DFT results

We ran B2GP-PLYP-D3(BJ)//ωB97X-D3(BJ) on gaseous AlCl(NEt2) (name: chloro(diethylamido)aluminium) (remark: not checked against measurements) and found that its vertical ionization energy is 7.74 eV, its adiabatic ionisation potential (AIP) is 6.45 eV, its vertical electron affinity (VEA) is 1.05 eV, its EA_ad is 1.68 eV and its anion VDE is 2.11 eV.

When gaseous Ti(vinyl)Cl3 (name: trichloro(vinyl)titanium) is calculated with ωB97M-V//ωB97X-D3(BJ) (remark: not checked against measurements), the vertical ionization energy is 10.55 eV, the vertical electron affinity (VEA) is 2.06 eV, the EA_ad is 2.60 eV and the anion VDE is 3.01 eV.